Computed values

LaPtCrO6 (P-31c) by DFT (r2SCAN) => average La Bader charge 2.30 e, average Pt Bader charge 1.74 e, average Cr Bader charge 2.14 e, average O Bader charge -1.03 e
Zn5Au4Cu2 (P2/m) by DFT (r2SCAN) => average Cu Bader charge 0.17 e, average Au Bader charge -0.66 e, average Zn Bader charge 0.46 e